Calculated properties

When the (01$\bar{1}$2) surface of rhombohedral Lu$_{2}$OsAl$_{3}$ in R$\bar{3}$m, #166 is calculated with DFT-r2SCAN, the surface energy γ is 1.71 J m⁻². When the (11$\bar{1}$) surface of monoclinic Y$_{17}$MnGa$_{5}$HfO$_{36}$ in Cm, #8 is calculated with DFT-r2SCAN, the surface energy γ is 1.17 J m⁻². When the (110) surface of cubic lutetium pyrosilicate in Fd$\bar{3}$m, #227 is calculated with DFT-r2SCAN (remark: may be polar), the surface energy γ is 1.73 J m⁻². We ran DFT (LDA) on the (20-21) surface of TiPd3 in P63/mmc and found that its surface energy γ is 2.28 J m⁻². We ran r2SCAN+rVV10 on the (10$\bar{1}$0) surface of trigonal Be$_{3}$AlAsTe$_{3}$ in P3m1, #156 and found that its surface energy γ is 0.65 J m⁻². When the (001) surface of monoclinic Ir$_{2}$Ga in Pm, #6 is calculated with DFT-r2SCAN, the surface energy γ is 1.74 J m⁻². We ran DFT-r2SCAN on the (111) surface of FeNiAl2 in P4/mmm and found that its surface energy γ is 2.09 J m⁻². When the (102) surface of tetragonal Mn$_{3}$FeCo$_{4}$ in P4/mmm, #123 is calculated with DFT-r2SCAN, the surface energy γ is 2.50 J m⁻². When the (11$\bar{2}$0) surface of trigonal Zn$_{2}$Al in P$\bar{3}$m1, #164 is calculated with DFT-r2SCAN, the surface energy γ is 0.82 J m⁻². We ran DFT-r2SCAN on the (011) surface of Gd16Si8O39 in P1 and found that its surface energy γ is 0.89 J m⁻². We ran DFT-r2SCAN on the (10$\bar{1}$3) surface of trigonal CuSiAsS in P3m1, #156 (remark: perhaps lowered by a distortion) and found that its surface energy γ is 0.67 J m⁻². When the (123) surface of tetragonal Ag$_{2}$PbBeS$_{4}$ in I$\bar{4}$, #82 is calculated with r2SCAN+rVV10 (remark: may be polar), the surface energy γ is 0.57 J m⁻².